Computed values

Ge2S3F2 in P-3c1 was studied in r2SCAN+rVV10, where its ρ$_{calc}$ equals 2.99 g cm⁻³, its formation energy with respect to competing phases equals 87 meV/atom and its cohesive energy of the solid equals 3.82 eV atom⁻¹. Ge$_5$Te$_3$ in P$\bar{3}$m1, No. 164 was studied in r2SCAN+rVV10, where its ρ$_{calc}$ equals 5.75 g cm⁻³, its formation energy with respect to competing phases equals 14 meV/atom, its cohesive energy of the solid equals 3.51 eV atom⁻¹ and its Fermi-level density of states equals 0.09 per eV per atom. Within DFT-r2SCAN, BaTi2Se5 in R3m is found to have a ρ$_{calc}$ of 5.18 g cm⁻³, a formation energy with respect to competing phases of 23 meV/atom, a cohesive energy of the solid of 4.58 eV atom⁻¹ and a Fermi-level density of states of 0.04 per eV per atom. Sr2YBiSe5 in C2/m (no spin) was studied in DFT-r2SCAN, where its ρ$_{calc}$ equals 5.07 g cm⁻³ and its cohesive energy of the solid equals 4.28 eV atom⁻¹.